| formula | space group | case | method | result |
|---|---|---|---|---|
| NiO3Pr | R-3c | - | PBEsol+U | degree of spin polarisation around EF 100 % |
| Ga2STe | P-3m1 | under +2.25% shear between [1-100] and [0001] | r2SCAN+D3(BJ) | strain energy per atom 0.420 meV atom⁻¹; τ_shear 0.228 GPa |
| Ag4CaMg2 | I4/mmm | - | HSE06 | atomic volume 20.9 Å^3/atom |
| As2Mg | I4122 | - | PBEsol | formation energy per atom -0.30 eV atom⁻¹ |